{"compound": "loss of one H atom from adsorbed CH₃C(CH₂)O to the Ru(101̄5) surface, leaving CH₂C(CH₂)O* and H*", "method": "optB88-vdW//rev-vdW-DF2", "remark": "the same calculation in rev-vdW-DF2 missed its lab check", "activation barrier from the adsorbed reactant [eV]": 0.54}
{"compound": "loss of one Cl atom from adsorbed Al(CH₃)Cl to the Rh(111) surface, leaving Al(CH₃)* and Cl*", "method": "r2SCAN+rVV10//rev-vdW-DF2", "remark": "the same calculation in rev-vdW-DF2 missed its lab check; the saddle is mainly another motion than the bond's breaking; the slab's lower magnetic state isn't used", "activation barrier from the adsorbed reactant [eV]": 0.11}
{"compound": "reaction Al(N(CH3)2)(CH3)* → Al(CH3)* + N(CH3)2* on Mo(111)", "method": "RPBE//rev-vdW-DF2", "activation barrier from the adsorbed reactant [eV]": 0.35}